DFT results

Compound & Symmetry & Case & Functional & Remark & Result & observed \\
\hline
InGa$_{3}$Al$_{3}$Sb$_{7}$ & No. 1 & neutral Al$_{\mathrm{Sb}}$ (site 1 of 7), 28 atoms per supercell & HSE06 & - & calculated widest DOS gap near the Fermi level E$_{F}$ 0.499 eV; calculated HOMO-LUMO energy gap ΔE$_{HL}$ 0.000 eV & - \\
Ca$_{3}$PdGe$_{3}$ & No. 63 & - & MS-B86bl & - & density of states within about 0.4 eV of the Fermi energy 0.377 states/eV per atom & - \\
Ga7AlP6As2 & Cmm2 & Si substituting for As, 1 in 4 & r2SCAN & - & lattice parameter a 7.748 Å; lattice constant b 7.753 Å; c lattice constant 11.11 Å; mean distance between the dopant and its 4 nearest neighbours 2.397 Å; volume change per atom -0.170 % & - \\
tetragonal zircon BiVO4 & I41/amd & Ag substituting for V, 1 in 6 & PBEsol & - & lattice parameter a 7.235 Å; c lattice constant 6.533 Å; mean distance between the dopant and its 4 nearest neighbours 1.977 Å; volume change per atom 0.084 % & - \\
Sr2HfBiO6 & P21/c & (010) surface, 11.9 Å film & HSE06 & - & calculated direct gap E$_{g}$,dir 2.869 eV & - \\
Co$_{2}$Al$_{5}$(11-20) surface & No. 166 & 6.9 Å thick & BEEF-vdW & - & magnetization M 0.27 μ_B/atom & - \\
HfVO$_{4}$(001) surface & No. 47 & 10.0 Å thick & LDA & doubtful: it includes the strain energy of another functional's geometry & surface energy σ 0.99 J m-2 & - \\
Ag2S & P212121 & (001) surface, 10.6 Å film & r2SCAN & - & EA 5.13 eV & Ag2S (P21/c): electron affinity 3.66 eV \\